Calculated properties

crystal  space group  theory  remark  result
Sr2AgAuSb2  P-6m2  PBE  doubtful  DOS within ~0.2 eV of EF 0.041 states/eV per atom
hexagonal close-packed niobium metal  -  revPBE  -  DOS within ~0.2 eV of EF 1.399 states/eV per atom; average Fermi velocity 4.600 10⁵ m/s
ScAuGe  P63mc  SCAN  doubtful: the average over energy may be far from the value at the Fermi level itself, and can even change the other way  DOS within ~0.2 eV of EF 0.332 states/eV per atom
Mn3Co3AsP2  P-6  PBEsol  -  DOS within ~0.2 eV of EF 0.577 states/eV per atom; maximum atom-resolved spin moment 2.709 μ_B